Computed values

Within DFT-PBE, L10 AlTi is found to have a volumetric mass density of 3.834 g/cm3, an average nearest-neighbor distance ⟨d_NN⟩ of 2.820 Å, a unit-cell parameter a of 2.820 Å, a c-axis lattice parameter of 4.076 Å and a shortest interatomic distance involving Al of 2.820 Å. In experiments on AlTi (tetragonal P4/mmm), a = 2.826, c = 4.074 Å (phase in multiphase Dy-doped Ti-Al alloy, XRD Rietveld refinement). In experiments on AlTi (γ, P4/mmm), the density is 3.83 g/cm³.

Within DFT-PBEsol, GaB6P7 (space group R3m, No. 160) is found to have a volumetric mass density of 3.328 g/cm3, an average nearest-neighbor distance ⟨d_NN⟩ of 1.980 Å, a unit-cell parameter a of 3.256 Å, a c-axis lattice parameter of 57.27 Å and a mean distance between the boron site and the 4 closest atoms of 1.979 Å.